## bare Ge(100), with buckled dimers (p(2×2)), surface Ge atom (bonded to 3 Ge, and to C of the adsorbate; 0.5 Å below the adsorbate-free surface's top heavy atom) beside intact adsorbed hexafluorobutadiene, coverage 0.78 per nm²
r2SCAN on r2SCAN+rVV10 geometries results
ground-state partial charge on Ge from Bader analysis: 0.33 e
Q_Bader of Ge (final state, incl. core-hole charge): 0.02 e